Calculated properties

When the etch step (*O)2SiF2 + H(g) → (*O)SiF2• + *OH (H• breaking the Si-O back bond, from the O side) on amorphous SiO₂ with 4.1 × 10¹⁴ F atoms/cm² (site with one Si having initial d(Si–F) = 1.56, 1.58 Å and d(Si–O) = 1.60, 1.61 Å, breaking the 1.61 Å bond, cell area 1.45 nm²) is calculated with HSE06-D3(BJ)//r2SCAN+rVV10 (remark: one edge is a state of the slab's back; one patch of a glass that a learned potential made; one site of one small amorphous model; the surface is metastable, as it has a lower form), the theoretical pre-reaction bandgap of the thin slab with surface states is 7.63 eV, the HOMO level of the slab before the etch step (E_vac = 0) is -9.82 eV and the energy of the lowest unoccupied state of the initial slab, referenced to vacuum is -2.19 eV.